Computed values

Formula; Symmetry; System; Theory; Remark; Result
4H-carborundum; -; carbon–fluorine complex (C_Si–Fᵢ), on the hexagonal site of Si, net spin 0 μB at charge +1 and 1 μB at charge 0; HSE; one charge is never the lowest (negative U); "(0/+) donor level above the valence band 1.87 eV; (0/+) donor level below the conduction band 1.27 eV"
the aqueous half-reaction [WO2Cl2(OH)(H2O)]⁻ + H⁺ + e⁻ ⇌ [WOCl2(OH)2(H2O)]⁻; -; -; PBE0-D3(BJ)/SMD//B3LYP-D4 with no outer waters; "the same calculation in ωB97M-V/SMD missed its lab check; the method's mean absolute error on like measurements is 0.38 V"; standard reduction potential on the SHE scale -0.19 V
bixbyite indium sesquioxide; Ia3̄; hafnium–magnesium complex (HfIn–MgIn), charge +1, spin 1/2, on the In site with 6 O at a mean 2.18 Å and the In site with 6 O at a mean 2.19 Å, about C1 symmetry, nucleus: In with 6 O at 2.12 to 2.29 Å, 2.29 Å from the atom with the most spin; HSE; the isotropic part lacks core polarization; "smallest-magnitude principal component of the indium-115 hyperfine interaction -46.4 MHz; intermediate-magnitude principal value of the ¹¹⁵In hyperfine tensor -48.1 MHz; largest-magnitude principal component of the indium-115 hyperfine interaction -54.0 MHz"
wurtzite AlN; P63mc; Mg on Al's site next to interstitial H, net spin 1 μB at charge +1 and 0 μB at charge 0; HSE; "from an extrapolated curve; such values missed their lab check"; "Franck–Condon relaxation energy in charge state +1 after a vertical transition from charge state 0 0.53 eV; Huang–Rhys factor in charge state +1, starting from the geometry of charge state 0 8.5"
extra O atom at an interstitial site near the amorphous HfO₂/amorphous InGaZnO₄ interface; -; 1.6 Å into the amorphous InGaZnO4 from interface 1, bonded to 1 In + 1 O + 1 Zn at charge 0, bonded to 1 Hf + 1 In + 1 Zn at charge -2; HSE; one site in one model; "total spin magnetization in charge state -1 1 μ_B; length of the shortest bond formed by the O atom, with Zn, charge state -1 2.161 Å; net atomic charge on the O atom from IAO population analysis, charge state -1 -0.58 e; largest Hirshfeld-projected spin on any one atom, an O atom, charge state -1 0.84 μ_B"
tetragonal BaTiO₃(001) thin film (space group P4mm) with platinum (001) top and bottom electrodes shorted together; -; 17 cation planes thick, ending in BaO, fcc Pt strained to fit the film, abrupt single-domain model, with Sr in place of all the outermost cations at its top interface, polarized away from the top interface; r2SCAN+rVV10; not checked against measurements; out-of-plane electric field E_z inside the film (negative if antiparallel to P) 0.8 MV/cm
Sc on one Si site 5.1 Å below the Si-terminated C49-TiSi₂(021) surface; -; axes a < c < b; BEEF-vdW on rescaled rev-vdW-DF2 geometries; "the same calculation in rev-vdW-DF2 missed its lab check on pure metals; the real surface would probably be partly covered by its own adatoms"; substitution energy of Sc for Si relative to bulk Sc and bulk Si 1.37 eV
titanium-doped 4H-SiC (P6_3mc) containing 3.0×10²¹ cm⁻³ of substitutional Ti_C (6.25% of that sublattice); -; periodic array of neutral dopants, site beside 4 Si (quasi-cubic), at the undoped r2SCAN lattice, site symmetry m, no spin-orbit coupling; HSE06 on r2SCAN geometries; "not checked against measurements; the structure may be peculiar to so small a cell"; "calculated mean energy of the lowest Ti d level in the gap (above the valence band edge) 0.920 eV; calculated bottom of the lowest Ti d level in the gap (above the valence band edge) 0.69 eV; calculated top of the lowest Ti d level in the gap (above the valence band edge) 1.20 eV; filling of the lowest Ti d level in the gap 100 %; share on Ti of the lowest Ti d level in the gap 37 %"
wurtzite GaN; P63mc; F on N's site next to Sc on Ga's site, charge 0, atom: N with 3 Ga at 1.91 to 1.95 Å and 1 Sc at 2.09 Å, 2.1 Å from the defect; PBEsol ΔSCF on r2SCAN geometries; such values missed their lab check; ΔE_B(N 1s) relative to the perfect crystal -0.44 eV
GaAs(110) with one OH on each surface Ga atom and one H on each surface As atom; -; "C atom (in C2H5Zn; bonded to 3 H and C) of the adsorbed product of the step O-H* + ZnEt2 → O-ZnEt* + C2H6, coverage 0.74 per nm²"; PBEsol ΔSCF on r2SCAN+rVV10 geometries; "its lab check passed, but had no case like this; the surface is metastable, as it has a lower form; the product may have lower forms"; C 1s BE (vs. E_vac of the adsorbate-free surface, one-point calibration to experiment) 289.26 eV
low-cristobalite SiO₂ (101) facet terminated by single silanols at 4.9/nm²; -; adsorbed product of the step O-Ta(NMe2)4* + H → O-Ta(NMe2)3(NMeCH2)* + H2 (earlier: Ta(NMe2)5 binds at O-H and loses NMe2 as HNMe2), coverage 0.61 per nm²; r2SCAN on r2SCAN+rVV10 geometries; the product may have lower forms; ΔE_vac relative to the adsorbate-free surface -0.79 eV
cubic gallium monophosphide; -; silicon–vacancy complex (SiGa–VGa), charge 0, spin 1, about Cs symmetry, nucleus: P with 4 Ga at 2.36 to 2.38 Å, 3.85 Å from the atom with the most spin, mean of 2 alike; r2SCAN on HSE06 geometries; the isotropic part lacks core polarization; "isotropic ³¹P hyperfine coupling constant 21.7 MHz; b(³¹P) (A∥ = a + 2b) 9.11 MHz"
fourth transition state in the aqueous cleavage of the Si-O bond of Si(CF3)(OH)2-OSiH3 (a cluster model of a low-k film or a silane's monolayer) by water (helped by H3PO4); -; "3 further explicit waters, etchant at 1 mol/L, associative path; at this point: Si-O breaks"; B3LYP-D4/C-PCM; -; "Si–O distance to the leaving group 2.332 Å; imag. freq. (abs. value) 128 cm^-1"
diamond cubic Si; Fd-3m; Al on Si's site next to Te on Si's site, charge 0, spin 1/2, about C3v symmetry, nucleus: Si with 4 Si at 2.35 to 2.36 Å, 5.77 Å from the atom with the most spin, mean of 3 alike; PBEsol on HSE06 geometries; the cell is far too small for this state; site spin magnetisation (Voronoi-cell integration) 0.004 electrons
N₂O* dissociation to N₂* + O* on Cl/Ir(111) with 7.8 Cl atoms/nm²; -; 1.03 nm² cell; harmonic transition-state theory on RPBE//rev-vdW-DF2; "the layer rearranges into a higher form than its reference, and a lower one may exist; the search may have missed a lower arrangement of the layer"; "base-10 logarithm of the forward reaction rate constant in s⁻¹ at 200 °C -4.2; base-10 logarithm of the forward reaction rate constant in s⁻¹ at 300 °C -1.7; base-10 logarithm of the forward reaction rate constant in s⁻¹ at 400 °C 0.1; log10(k_rev/s⁻¹) at 300 °C, per site at unit coverages -3.3; log10 of the probability of reaction per impinging gas molecule at 300 °C, provided the layer does not block it -16.7"
clean Ta(110); -; reaction AlCl3 → AlCl2* + Cl* (dissociative adsorption), 1.23 nm² cell; r2SCAN+rVV10; other bonds change too; ZPE correction to the reaction energy, separated reactants → product 0.00 eV
bond scission of adsorbed CCHCHCHCC that gives CCCHCHCC* and H* on rhodium (100); -; -; r2SCAN+rVV10//rev-vdW-DF2; not checked against measurements; energy of reaction with all species adsorbed separately -0.34 eV
polar orthorhombic (Pca21) Hf0.5Zr0.5O2 with Ti on 12.5% of the cation sites; -; (001) film at -2% biaxial strain, one quasi-random Hf14Zr14Ti4O64 cell, uniform polarization reversal with the polar and spacer layers swapping roles; LDA; not checked against measurements; "ferroelectric switching barrier 64.6 meV per formula unit; total energy change on polarization reversal with the dopant configuration frozen 0.8 meV per formula unit; spontaneous polarisation along c, taken as half the switched charge 65.0 μC/cm²"
PdSi (palladium monosilicide); Pnma; one extra Si atom, having taken the site of one Pd, which it pushed off; PBEsol + defect scattering theory; "not checked against measurements; less reliable, as a host atom has left its site"; direction-averaged residual resistivity per atomic percent in the dilute limit 37.9 μΩ cm per at.%
Cu; Fm-3m; ordered alloy with Ir on 1 of 16 Cu sites, neutral Cu15Ir cell of symmetry Im-3m; GGA-PBEsol; -; mean a-axis lattice parameter in terms of the host cell 3.585 Å
In vacancy near the pseudomorphic In₀.₅Ga₀.₅As/InP(001) interface; -; 8.1 Å into the In0.5Ga0.5As from interface 1, at a site bonded to 4 As; HSE; "one site in one model; the defect moves or rebonds away from this site; not converged with the cell's size; this method missed its lab check"; "(+3/+1) charge transition level above the VBM of In₀.₅Ga₀.₅As 0.04 eV; distance below the In₀.₅Ga₀.₅As CBM of the Fermi level at which charge states +3 and +1 have equal formation energy 0.48 eV; (+3/+1) charge transition level above the VBM of InP 0.50 eV; distance below the InP CBM of the Fermi level at which charge states +3 and +1 have equal formation energy 0.82 eV; (+1/-2) charge transition level above the VBM of In₀.₅Ga₀.₅As 0.47 eV; distance below the In₀.₅Ga₀.₅As CBM of the Fermi level at which charge states +1 and -2 have equal formation energy 0.04 eV"
β-Si3N4(0001) with 6.0 NH2 and 6.0 NH per nm²; -; "O atom (in a molecule with no bond to the surface; bonded to H and O; donating an H bond to N; one of 2 alike) of intact adsorbed H2O2, coverage 0.67 per nm²"; r2SCAN ΔSCF on r2SCAN+rVV10 geometries; "its lab check passed, but had no case like this; less sure, as electrons probably drifted into a level that the hole pulls down"; O 1s BE (vs. E_vac of the adsorbate-free surface, one-point calibration to experiment) 536.74 eV
amorphous In-Ga-Zn oxide (In:Ga:Zn = 4:1:1); -; "O atom (bonded to 2 Ga and 1 Zn; 3.08 Å from the defect) at an O vacancy holding one H (charge -1; as H on metal; the missing O was bonded to 1 In and 2 Ga; nearest metals Ga at 1.6 Å, In at 1.7 Å, Ga at 2.1 Å, In at 3.5 Å and In at 3.6 Å)"; HSE06 on r2SCAN geometries; "such values missed their lab check; a learned potential made the glass; it may ionize in a larger cell; metals trap two of the electrons, and in HSE06 such forms are almost never as stable as charge +1"; nuclear quadrupole coupling constant C_Q of ¹⁷O 5.41 MHz
gaseous BCpMe2; -; name: (cyclopentadienyl)dimethylborane; G0W0@ωB97X-D3(BJ)//ωB97X-D3(BJ); not checked against measurements; "ionisation energy of occupied level 14, counted from the highest, degenerate levels grouped 22.0 eV; ionisation energy of occupied level 15, counted from the highest, degenerate levels grouped 22.5 eV; ionisation energy of occupied level 16, counted from the highest, degenerate levels grouped 23.0 eV; ionisation energy of occupied level 17, counted from the highest, degenerate levels grouped 26.5 eV"